DFT results

| crystal | symmetry | case | method | workfunction [eV] |
|---|---|---|---|---|
| (001) Pt₃Sn₄ surface | C2/m | 10.8 Å thick film | optB88-vdW | 4.66 |